Simulation summary

WS₂ (space group P6₃/mmc), ε_biax = -1% in the (0001) plane by GFN1-xTB (tight binding) => calculated VBM–CBM gap 1.8 eV; vs measured: unstrained WS2 (P63/mmc): band gap 1.35 eV (indirect, bulk)